DFT results

bare Mo(110), surface Mo atom (bonded to 10 Mo, and to F of the adsorbate; 0.1 Å above the adsorbate-free surface's top heavy atom; one of 3 alike) beside intact adsorbed SiF4, coverage 0.89 per nm² by RPBE ΔSCF on r2SCAN+rVV10 geometries (remark: its lab check passed, but had no case like this; at best metastable, as a reacted form is lower) -> binding energy of the Mo 3d5/2 photoemission line (zero at the Fermi level, calibrated using one measured line) 227.89 eV, Mo 3d5/2 relative binding energy (substrate line set to zero) 0.00 eV